Calculations on one impact of a neutral 25 eV Ne atom on surface obtained by adding 13.5 F atoms per nm² to pristine Si(100) with tilted dimers in p(2×2) order (normal incidence, aimed 0.1 Å from the highest Si atom, on a line passing 1.30 Å from F 0.8 Å above the top and 1.50 Å from F 0.6 Å above the top, slab at 0 K, depth measured below the host's highest atom, negative above it) with r2SCAN molecular dynamics (remark: one trajectory, not a mean) yield a depth of the projectile (at 0.8 fs) of -3.30 Å, a depth of the projectile (at 5 fs) of -2.65 Å, a depth of the projectile (at 9.3 fs) of -2.00 Å, a depth of the projectile (at 14.1 fs) of -1.37 Å, a depth of the projectile (at 17.6 fs) of -1.09 Å and a depth of the projectile (at 24.9 fs) of -1.21 Å.